Q: What does rev-vdW-DF2//r²SCAN+rVV10 give for the etch step (*O)SiF3 + HF(g) + HF(g) → *OH + HF(g) + SiF4(g) (HF breaking the last Si-O back bond, with a second HF as the proton's relay; once the site has reacted with 1 HF) on α-quartz SiO2(0001) with 9.7 geminal silanols per nm² (1.44 nm² cell) (remark: not checked against measurements; other bonds change too)?
A: The overall reaction energy, separated reactants to separated products is -0.38 eV, the energy of the adsorbed product state with respect to the separated reactants is -0.37 eV and the ΔE_des for both gaseous products is 0.00 eV.

Task: estimate the B3LYP-D4/C-PCM with no outer waters result for the aqueous [Ni(C3H4N2)3(H2O)3]²⁺ ion (octahedral, triplet, ligand bound by 3 ring N, protonated at ring N ×3; ligand, in any protonation state: imidazole).
Answer: O–H bond length for the most positively charged H 0.971 angstrom, zero-point vibrational energy (ZPVE) 772.3 kJ/mol and CN of Ni 6

Task: estimate the r²SCAN-D4/SMD//B3LYP-D4 result for the aqueous SiF3-NHBH2 + F⁻ reaction (Si–N cleavage, SiBN cluster model) (3 added explicit waters, c(etchant) = 1 mol/L, along the associative path) (remark: this method missed its lab check; the change with temperature is unreliable; ωB97M-V's Si-N barriers are far below those from measured etch rates).
Answer: decadic logarithm of the Eyring–Polanyi rate per bond in s⁻¹ at 80 °C with etchant at 1 mol dm⁻³ 3.3

Q: What does optB88-vdW//rev-vdW-DF2 give for *AlH(CH3)2 decomposition to *AlH(CH3) + *CH3 over the Al-terminated (110) facet of Al3Ti already covered by 8.6 Br adatoms per nm² (1.4 nm² of surface per periodic cell) (remark: the same calculation in rev-vdW-DF2 missed its lab check on clean surfaces' barriers; the layer has a lower arrangement that the search missed; the barrier may be far too high, as the path may not begin at the reactant's lowest pose; the surface itself rearranges; counts from the reactant's rearranged layer; may include a further rebuilding of the surface; only an estimate, as no saddle converged; it binds differently on the clean surface; the clean surface's value is doubtful)?
A: The transition-state energy relative to that on the clean surface, both referenced to the gas phase is 1.87 eV.